tetragonal InZn3La (I4mm) / r2SCAN / cell volume per atom 21 Å^3/atom
rhombohedral ZnGePAs (R3m), under 4 GPa / r2SCAN+SOC / cell volume per atom 20 Å^3/atom
Y4LaAl5 (P4/mmm) / PET-OMat-S (machine-learned potential) / wavenumber of the lowest-lying optical phonon at the Brillouin zone centre (negative if imaginary) 62.52 cm^-1
Ta2CoAl3 (R-3m), at 10 GPa / r2SCAN+rVV10 / density of states within about 0.2 eV of the Fermi energy 0.711 states/eV per atom